Simulation summary

monoclinic HfO<sub>2</sub> [P2<sub>1</sub>/c, No. 14], Nb incorporated on the Hf sublattice paired with F incorporated on the O sublattice, charge +1, spin 1/2, on the O site with 3 Hf at a mean 2.08 Å, about C1 symmetry, nucleus: Hf with 7 O at 2.04 to 2.25 Å, 3.56 Å from the atom with the most spin by PBEsol on HSE06 geometries => N↑ − N↓ in the atom's Voronoi cell 0.006 electrons
4H-SiC [P63mc], Mg on Si's site next to vanadium (V, which isn't a vacancy) on Si's site, 4H polytype, charge -2, spin 1/2, on the quasi-cubic site of Si and the quasi-cubic site of Si, about C1 symmetry, nucleus: Si with 4 C at 1.85 to 1.89 Å, 3.1 Å from the atom with the most spin by PBEsol on HSE06 geometries => N↑ − N↓ in the atom's Voronoi cell 0.011 electrons